## one tungsten adatom on a 1×1 commensurate palladium overlayer two atomic layers thick on Ru(0001)
transition-state theory on RPBE results
remark: not checked against measurements; the added element's arrangement is assumed; the prefactor is assumed, and may be tenfold off
atomic exchange rate per path, adatom with surface atom, at 25 °C: 9700 s⁻¹
atomic exchange rate per path, adatom with surface atom, at 100 °C: 710000 s⁻¹
atomic exchange rate per path, adatom with surface atom, at 250 °C: 1e+08 s⁻¹
atomic exchange rate per path, adatom with surface atom, at 400 °C: 1.8e+09 s⁻¹

## amorphous Ga2O3, O atom (bonded to 3 Ga; 2.07 Å from the defect) at an O vacancy (charge 0; the missing O was bonded to 3 Ga; nearest metals Ga at 2.1 Å, Ga at 2.1 Å, Ga at 2.3 Å, Ga at 3.0 Å and Ga at 3.2 Å)
r2SCAN meta-GGA results
remark: such values missed their lab check; a learned potential made the glass
¹⁷O quadrupolar coupling constant C_Q: 4.69 MHz
electric-field-gradient (EFG) asymmetry η: 0.17

## Cl/Si(001)-(2×1), band of the symmetric Si-Cl stretch of Cl bonded to Si (mixed with the Ge-Si stretch of Si bonded to three Cl and Ge; one mode per cell) at the reacting site after the step SiCl2(g) + Cl* → SiCl3* (at a surface Ge atom next to Si), 2.4 nm² surface cell
rev-vdW-DF2 results
remark: the product may have lower forms
ω_harm: 490 cm-1

## amorphous Ga-Zn mixed oxide with a molar Ga-to-Zn ratio of 1:1, Ga atom (with a share of the trapped electrons; neighbours O at 1.88, 1.90 and 1.99 Å; nearest metal Zn at 2.34 Å; 4.6 Å from the defect) at interstitial H (charge -1; as a hydroxyl; nearest metals Zn at 2.5 Å, Zn at 2.6 Å, Zn at 3.0 Å, Ga at 3.0 Å and Zn at 3.2 Å)
r2SCAN meta-GGA results
remark: a learned potential made the glass; metals trap two of the electrons
change in atomic-sphere s occupancy Δn_s (same atom, with the defect minus without): 0.12

## amorphous multicomponent oxide with In, Ga and Zn cations in a mole ratio of 3:1:1, In atom (bonded to 6 O; 3.52 Å from the defect) at an O vacancy with one H 2.7 Å away (charge -1; as H on metal; the missing O was bonded to 4 In; the metals nearest to the vacant site are In at 1.9 Å, In at 2.3 Å, In at 2.6 Å, In at 2.7 Å and In at 2.8 Å)
r2SCAN meta-GGA results
remark: such values missed their lab check, which had only other elements; a learned potential made the glass; it may ionize in a larger cell; metals trap two of the electrons, and in HSE06 such forms are almost never as stable as charge +1
¹¹⁵In C_Q: 367 MHz
electric-field-gradient (EFG) asymmetry η: 0.67

## amorphous Al2O3 between W(110) electrodes with 6.2 more O per nm², added Si atom (bonded to 4 O at 1.60 to 1.66 Å; 3.1 Å into the amorphous Al2O3 from the electrode's outer plane) at Si on Al's site (3.1 Å into the amorphous Al2O3 from the electrode's outer plane) in a stack
r²SCAN ΔSCF results
remark: atoms' shifts narrowly missed their lab check; one small model of the interface; the stack has a lower, rebuilt form; includes a wider rearrangement of the stack; the oxide's binding energies are probably too high
Si 2p CEBE (zero at E_F, scale calibrated to one measured line): 103.46 eV

## monoclinic zirconium(IV) oxide (P2_1/c, no. 14), germanium substitutional on zirconium neighboring an yttrium substitutional on zirconium (Ge_Zr–Y_Zr), charge 0, spin 1/2, about C1 symmetry, nucleus: O with 3 Zr at 2.12 to 2.18 Å and 1 O at 2.20 Å, with the most spin
HSE06 hybrid DFT results
remark: a lower, rearranged state exists
net p-electron spin within the atom's projector augmented-wave sphere: 0.451 electrons

## reaction Cu(P(CH3)3)Cp(g) + 1/2 HCHO(g) → Cu(s) + CpH(g) + P(CH3)3(g) + 1/2 CO(g)
rev-vdW-DF2 results
remark: this method missed its lab check, putting depositions too far uphill
electronic reaction energy ΔE_r: -0.15 eV
Gibbs reaction energy at 200 °C, all gases at 1 bar each: -0.83 eV
Gibbs reaction energy at 300 °C, all gases at 1 bar each: -0.96 eV
Gibbs reaction energy at 400 °C, all gases at 1 bar each: -1.09 eV

## a single Ni adatom at a B step (with a triangular microfacet) of Hf(0001)
r²SCAN+rVV10 results
remark: the slab's magnetism may be an artefact
energy change on moving from the terrace to the foot of the step: -0.622 eV

## the reaction MoO2Br2* → MoOBr2* + O* on Mo(110) precovered with 14.3 Al per nm², 1.12 nm² cell
optB88-vdW//rev-vdW-DF2 results
remark: the same calculation in rev-vdW-DF2 missed its lab check on clean surfaces' barriers; the barrier may be far too high, as the top wasn't joined to the reactant; no saddle, as the path falls straight to the products
maximum energy along the proposed reaction path, relative to the gas-phase reactant: -3.59 eV

## wurtzite GaN (P63mc), P on N's site next to interstitial H, net spin 1 μB at charge 0 and 0 μB at charge -1, in a metastable form at charge -1
HISS results
remark: one charge is never the lowest (negative U); such values missed their lab check
lattice relaxation energy in charge state 0, starting from the relaxed structure of charge state -1: 1.15 eV
mean number of phonons emitted (Huang–Rhys factor) on relaxing in charge state 0 from the charge -1 geometry: 25
effective phonon frequency ħΩ for charge state 0 in the 0/-1 configuration coordinate diagram: 43 meV
lattice relaxation energy in charge state -1, starting from the relaxed structure of charge state 0: 1.51 eV
mean number of phonons emitted (Huang–Rhys factor) on relaxing in charge state -1 from the charge 0 geometry: 27
effective phonon frequency ħΩ for charge state -1 in the 0/-1 configuration coordinate diagram: 55 meV

## gaseous FeCp(OH), name: (cyclopentadienyl)(hydroxo)iron
G0W0@ωB97X-D3(BJ)//ωB97X-D3(BJ) results
remark: not checked against measurements
ionisation energy of occupied level 19, counted from the highest, degenerate levels grouped: 16.0 eV
ionisation energy of occupied level 20, counted from the highest, degenerate levels grouped: 17.7 eV
ionisation energy of occupied level 21, counted from the highest, degenerate levels grouped: 17.8 eV
ionisation energy of occupied level 22, counted from the highest, degenerate levels grouped: 18.2 eV
ionisation energy of occupied level 23, counted from the highest, degenerate levels grouped: 22.7 eV
ionisation energy of occupied level 24, counted from the highest, degenerate levels grouped: 27.2 eV

## bare Ge(001)-2×1 surface, reaction Si2H6(g) → Si2H5* + H* (dissociative adsorption; Si2H5 goes to the P atom and H to the Ge atom) at the two atoms of one dimer (bare Ge and bare P), 2.56 nm² supercell
r²SCAN+rVV10 results
remark: not checked against measurements
adsorption energy before reaction, E(adsorbed) − E(separated): -0.52 eV
reaction energy from separated reactants to product: -1.50 eV

## single Co adatom on Al(111) with Ga in a quarter of its top layer
r²SCAN+rVV10 results
remark: functionals disagree on its spin; the added element's arrangement is assumed
closest Ga separation at the diffusion saddle point (lowest-barrier hop): 2.35 Å
z_TS − z_top(clean) for the lowest-barrier hop: 1.55 Å
adatom spin moment magnitude (Hirshfeld) at the lowest-barrier hopping saddle point: 1.97 μB

## α-quartz SiO2(0001) with 9.7 F per nm², etch step (*O)SiF3 + ClF3(g) → *OClF2 + SiF4(g) (ClF3 breaking the last Si-O back bond; once the site has reacted with 1 HF), 1.44 nm² cell
HSE06-D3(BJ)//r²SCAN+rVV10 results
remark: one edge is a state of the slab's back
theoretical electronic gap of the starting thin slab model, counting surface states: 7.73 eV
slab HOMO energy vs. vacuum before the reaction step: -10.20 eV
slab LUMO energy vs. vacuum before the reaction step: -2.46 eV
theoretical post-step slab gap (thin slab, incl. surface states, free of gaseous products): 5.06 eV
vacuum-referenced energy of the slab's highest occupied state after reaction and desorption of any volatile product: -10.04 eV
E_LUMO of the reacted slab (E_vac = 0, any gas product removed): -4.98 eV

## bare rutile GeO2(110), ordered monolayer of the phosphonic acid C8H19O3P (R-PO(OH)2 → RPO3H* + H*, R = octyl, H* on a surface anion), molecular coverage 2.8 nm⁻², 1 per periodic cell
BEEF-vdW on rev-vdW-DF2 geometries results
remark: this kind of calculation missed its lab check; sensitive to the slab's thickness; such changes were mostly too negative
ΔΦ (vacuum level shift, no band bending): -2.33 eV

## 4H-SiC (P63mc), F on C's site next to Ge on Si's site, 4H polytype, charge 0, spin 1/2, on the hexagonal site of Si and the quasi-cubic site of C, about C1 symmetry, nucleus: C with 4 Si at 1.83 to 1.88 Å, 1.83 Å from the atom with the most spin
HSE06 hybrid DFT results
A_iso(¹³C): 25.0 MHz
¹³C anisotropic hyperfine parameter b (A∥ = a + 2b): 2.54 MHz
Voronoi atomic spin population ρ: 0.033 electrons
local s-channel spin population (PAW-sphere projection): 0.003 electrons
net p-electron spin within the atom's projector augmented-wave sphere: 0.005 electrons

## aqueous-phase scission of the silicon–oxygen bond in Si(OH)2F-OSi(OH)3 (a molecular model for SiO2) by the HF2⁻ ion, 1 further explicit water, etchant at 1 mol/L, associative path
ωB97M-V/SMD//B3LYP-D4 results
remark: this method missed its lab check; with so few waters the barrier may be far off
gas-phase electronic term ΔE‡_gas of the Gibbs energy of activation at 25 °C: 68.7 kJ/mol
implicit solvation term in ΔG‡ (25 °C): -29.6 kJ/mol
zero-point energy contribution to the Gibbs free energy of activation at 25 °C: -2.2 kJ/mol
thermal enthalpy term in the activation free energy at 25 °C: -1.5 kJ/mol
-TΔS term in the Gibbs free energy barrier at 25 °C: 2.7 kJ/mol

## gas-phase oxidative addition Ru(CH3)Cp(CO) + Cl2 → Ru(CH3)CpCl2(CO)
ωB97M-V on a saddle from the learned potential OrbMol-v2 results
remark: not checked against measurements; DFT didn't confirm this saddle
electronic energy of the singlet transition state relative to the separated reactants: -78.2 kJ/mol

## amorphous Ga-Zn mixed oxide with a molar Ga-to-Zn ratio of 1:5, O atom (bonded to 1 Ga and 3 Zn; 3.32 Å from the defect) at an O vacancy (charge +2; the missing O was bonded to 1 Ga and 2 Zn; nearest metals Zn at 2.0 Å, Zn at 2.7 Å, Ga at 2.7 Å, Zn at 2.8 Å and Zn at 3.0 Å)
r2SCAN meta-GGA results
remark: such values missed their lab check; a learned potential made the glass; includes a lasting rearrangement of the glass
¹⁷O quadrupolar coupling constant C_Q: 3.29 MHz
electric-field-gradient (EFG) asymmetry η: 0.66

## hafnon (hafnium(IV) silicate), boron substitutional on silicon neighboring a silicon-on-hafnium antisite defect (B_Si–Si_Hf), charge 0, spin 1/2, about C1 symmetry, nucleus: O with 1 Si at 1.68 Å and 1 Hf at 2.49 Å, with the most spin
r²SCAN on HSE06 geometries results
remark: a lower, rearranged state exists
Voronoi atomic spin population ρ: 0.685 electrons

## surface reaction SiH3N(CH3)2* → N(CH3)2* + SiH3* over Si-terminated C54-phase TiSi2(111) pre-covered by 17.6 Ti atoms per square nanometre, supercell area of 1.36 nm²
harmonic transition-state theory on optB88-vdW//rev-vdW-DF2 results
remark: the same calculation in rev-vdW-DF2 missed its lab check on clean surfaces' barriers; the program warned about an electronic state; may be too fast, as any rise to the separated fragments isn't counted
log10 of the reactive uptake coefficient per gas-surface collision at T = 300 °C: 0.0

## HNMe2 on bare GaSb(110), undissociated, 0.63 molecules/nm²
RPBE-D3//r²SCAN+rVV10 results
remark: the same calculation in r2SCAN+rVV10 missed its lab check
adsorption energy (negative if bound): -1.10 eV

## hydroxylated hexagonal La2O3(0001), with 10.0 OH per nm², band of the bend of OH bonded to Hf and two La (the 4th highest in wavenumber of 4 such; one mode per cell) at the reacting site before the step O-HfCl3* + H2O → O-HfCl2(OH)* + HCl (earlier: HfCl4 binds at O-H and loses Cl as HCl), 1.2 nm² cell
r²SCAN+rVV10 results
remark: not checked against measurements; one of several forms of this termination; less sure, as it couples to atoms that were held
IR intensity per cell with the field normal to the surface: 5.3 km/mol